BEEF-vdW run on La6BiSbO6 in Cm (remark: doubtful: it includes the strain energy of another functional's geometry) finished: heat of formation = -2.87 eV atom⁻¹
BEEF-vdW run on MgLiP in P4/nmm finished: C33 = 119.7 GPa, C44 = 57.44 GPa, Poisson's ratio νH in the Hill approximation = 0.187, polycrystalline longitudinal sound velocity = 7.524 km s⁻¹, aggregate shear-wave velocity VS = 4.669 km s⁻¹, elastic Debye temperature θD = 609.5 K
HSE06 run on Zr2IrRu3 in R-3m, +0.75% biaxial strain in the (0001) plane (remark: doubtful: the average over energy may be far from the value at the Fermi level itself, and can even change the other way) finished: mean density of states in a window of roughly ±0.2 eV centred on EF = 0.613 states/eV per atom
AM05 run on Mn2Au10AlIn in I4/mmm, spin polarization neglected (remark: doubtful: it includes the strain energy of another functional's geometry) finished: energy difference ΔE with respect to the ferromagnetically initialised state = 2007 meV per Mn atom